First-principles data

HSE06 hybrid DFT gives Sc replacing Zr (ScZr) in ZrGaAl₂ (space group P4/mmm, No. 123) (1 of 8 replaced) (remark: doubtful: it includes the strain energy of another functional's geometry) an energy of substitution of -0.1 eV.
GGA-PBEsol predicts that the (001) face of InSn₂ (space group I4/mmm, No. 139) (t_film = 7.4 Å) has a work function φ of 4.0 eV.